With r2SCAN+rVV10, we obtain for orthorhombic CaInI$_3$ (Cmcm) an electron effective mass for density of states calculations of 0.59 m_0, a lightest principal electron mass of 0.39 m_0, a largest principal value of the conduction-band effective mass tensor of 0.93 m_0, a CB to CB+1 separation ΔE at the CBM k-point of 0.51 eV, a valence-band DOS effective mass of 1.96 m_0 and a hole effective mass in the lightest direction of 1.56 m_0.